CuI + SiH2Cl2 → Cu(SiH2Cl)ClI (gas phase, oxidative addition) / PW6B95-D3(BJ)//ωB97X-D3(BJ) (remark: the same calculation in ωB97M-V missed its lab check on activation energies) / activation enthalpy at 298 K (from separated reactants, triplet path) 194.8 kJ/mol